Q: What does r2SCAN+rVV10 give for one NH3 molecule in borosilicate glass with four B to 15 Si (modelled as Si30B8O72) (at one cell's lowest site, centred 2.09 Å from the nearest atom of the undisturbed glass, closest contact N to B 1.65 Å) (remark: not checked against measurements; the glass is a bond-switching model)?
A: The solution energy (relative to the free gas, negative if bound) is -1.07 eV and the vibrational zero-point contribution to the solution energy E_sol is 0.18 eV.

Q: What does PBEsol on r2SCAN geometries give for interstitial Be in amorphous Ta₄N (largest-void insertion with ionic relaxation, mean of the per-site values) (remark: not checked against measurements; a learned potential made the glass)?
A: The incorporation energy with respect to bulk Be is -0.77 eV.

Q: What does rev-vdW-DF2 give for the dissociation of adsorbed SiH₂I₂ into adsorbed SiHI₂ and H on the Co-covered, Si-terminated CoSi₂(111) surface (5.4 Co nm⁻²) (1.12 nm² surface supercell) (remark: this method missed its lab check on clean surfaces' barriers; no saddle was found on the path; it binds differently on the clean surface; the clean surface's value is doubtful)?
A: The shift in the gas-referenced energy maximum of the proposed path relative to the clean surface is -2.63 eV.

Q: What does r2SCAN+rVV10 give for the reaction O-GeCl3* + H2O → O-GeCl2(OH)* + HCl (co-reactant's ligand exchange; following O-H* + GeCl4 → O-GeCl3* + HCl; the grafted Ge is bonded to one O of the surface) on α-cristobalite SiO2(101) with 4.9 single silanols per nm² (1.63 nm² cell)?
A: The saddle-point distance R(Ge···O) of the bond formed in the reaction is 1.82 angstrom, the saddle-point distance R(H···O) of the bond formed in the reaction is 1.12 angstrom, the saddle-point distance R(H···Cl) of the bond formed in the reaction is 1.74 angstrom, the interatomic O-H distance at the TS for the shorter of two bonds that break is 1.07 angstrom, the interatomic O-H distance at the TS for the longer of two bonds that break is 1.30 angstrom and the saddle-point distance R(Ge···Cl) of the bond broken in the reaction is 2.83 angstrom.

Q: What does r²SCAN give for vacancy-mediated migration of Sb in cubic HfC (Fm3̄m) (substituting for C, as a complex with a vacant C site) (remark: not checked against measurements)?
A: The E_b(solute–vacancy), with E_b > 0 for attraction is 0.20 eV.

Q: What does RPBE//r2SCAN+rVV10 give for the reaction SnH4(g) → SnH3* + H* (dissociative adsorption) at the two atoms of the upper terrace's last dimer (bare Si and bare Si) on otherwise hydrogen-terminated Si(001) 2x1 surface with rebonded SB-type steps (surface cell area 4.73 nm²) (remark: not checked against measurements)?
A: The energy of adsorption before reaction, with negative values for bound states is 0.02 eV and the E(product) − E(separated reactants) is -2.06 eV.

Q: What does rev-vdW-DF2 with spin-orbit coupling give for a 5-layer stack of H-MoTe2 in AbA BcB AbA BcB CaC stacking (stacking sequence read from the bottom up, capital letters denote anions) (remark: not checked against measurements)?
A: The E_v(K) vs. top-surface vacuum level is -4.956 eV, the VBM weight on layer 1 from the bottom is 0.00 %, the VBM weight on layer 2 from the bottom is 0.00 %, the VBM weight on layer 3 from the bottom is 0.00 %, the VBM weight on layer 4 from the bottom is 2 % and the VBM weight on layer 5 from the bottom is 98 %.

Q: What does harmonic transition-state theory on RPBE//rev-vdW-DF2 give for the reaction SiH(CH3)3* → SiH(CH3)2* + CH3* on Ru(0001) precovered with 3.1 Me-amd per nm² (1.59 nm² cell, Me-amd: N,N'-dimethylacetamidinate) (remark: the barrier may be too high, as the path starts above the reactants' lowest state; the barrier may be too low, as DFT didn't follow the whole path; may be too fast, as any rise to the separated fragments isn't counted; the reactant is unbound in this method, so this means little)?
A: The log10 of the rate constant of the forward reaction in s⁻¹ at 200 °C is -24.7, the log10 of the rate constant of the forward reaction in s⁻¹ at 300 °C is -18.2 and the log10 of the rate constant of the forward reaction in s⁻¹ at 400 °C is -13.7.